DFT results

NiBe2B3 (P21/m, #11) by r²SCAN => ρ_calc 4.06 g/cm3, decomposition energy ΔEd (compound minus competing phases) 156 meV per atom, E_coh 5.20 eV atom⁻¹, Fermi-level density of states 0.18 per eV per atom